Computed values

We ran HSE06 on r2SCAN geometries on Fd-3m diamond doped to a level of 5.5×10²¹/cm³ by replacing 3.12% of its C with In (periodic array of neutral dopants, at the undoped r2SCAN lattice, no spin-orbit coupling) (remark: not checked against measurements; its carriers are neither clearly free nor bound; the valence band edge is ill-defined) and found that its doping shift ΔE_v of the lowest-energy component of the split VB edge is -1.250 eV, its VBM spectral weight (lowest split component) is 49 %, its energy shift upon doping of the second-lowest component of the split valence band maximum is 1.664 eV and its spectral weight (SW) of the second lowest of the levels split from the top of the valence band is 40 %.
When an In atom (bonded to 5 O at 2.07 to 2.16 Å) in amorphous In-Ga oxide (In:Ga = 1:5) (defect-free, quenched sample 6) is calculated with HSE06 on r2SCAN geometries (remark: such values missed their lab check, which had only other elements; a learned potential made the glass), the quadrupole coupling constant C_Q of ¹¹⁵In is 345 MHz.
We ran DFT-HSE06 on V_{P} in zincblende GaP (net spin 1 μB at charge 0 and 0 μB at charge -1) (remark: one charge is never the lowest (negative U)) and found that its generalized coordinate change ΔQ, charge states 0/-1 is 5.10 amu^½ Å and its maximum atomic displacement between charge states 0 and -1 is 0.28 angstrom.
We ran DFT-HSE06 on the N_{O}-V_{In} associate in bixbyite In2O3 (charge +1, spin 1/2, on the In site with 6 O at a mean 2.19 Å, about C1 symmetry, nucleus: O with 1 N at 1.36 Å and 2 In at 2.30 to 2.33 Å, 1.36 Å from the atom with the most spin, mean of 2 alike) (remark: this charge is never the stable one) and found that its p-orbital spin population in the atom's PAW sphere is 0.083 electrons.